Calculated properties

Mg3Pb5Se2Te6 (space group Cm)
functional: r²SCAN+rVV10
electron effective mass: 0.86 electron masses

GeBi2Te4, sheet, +1% uniaxial strain along a shortest lattice vector
functional: GGA-PBEsol
remark: doubtful: the gap is so narrow that the bands may be inverted
electron effective mass: 0.08 electron masses

GeSi$_4$ (space group R3m, rhombohedral)
functional: GFN1-xTB (tight binding)
electron effective mass: 0.35 electron masses

Zr2Se3S, sheet
functional: GGA-PBEsol
electron effective mass: 0.35 electron masses

Sc7InN8 (space group C2/m), -1% biaxial strain in the (010) plane
functional: GGA-PBE
electron effective mass: 0.28 electron masses

SnSi3C4 (space group P-43m), -0.8% uniaxial strain along [111]
functional: GFN1-xTB (tight binding)
electron effective mass: 0.52 electron masses

SnSiO$_4$ (space group P$\bar{4}$2$_1$m, tetragonal)
functional: optB88-vdW
electron effective mass: 0.29 electron masses

GaAl$_6$P$_7$ (space group R3m, rhombohedral)
functional: LDA
electron effective mass: 0.33 electron masses

CdZn$_3$O$_4$ (space group Cm, monoclinic), under 4 GPa
functional: GGA-PBE
electron effective mass: 0.08 electron masses

GaScAl$_2$O$_6$ (space group R3, rhombohedral), under biaxial strain of +1.6% in the (11$\bar{2}$0) plane
functional: GGA-PBE
electron effective mass: 0.42 electron masses

Pb$_3$Zr$_2$TiO$_9$ (space group Amm2, orthorhombic), under biaxial strain of -3% in the (100) plane
functional: r²SCAN+rVV10
remark: doubtful
electron effective mass: 1.45 electron masses

LaHfNO$_2$ (space group Pmma, orthorhombic), under 12 GPa
functional: r²SCAN
electron effective mass: 0.52 electron masses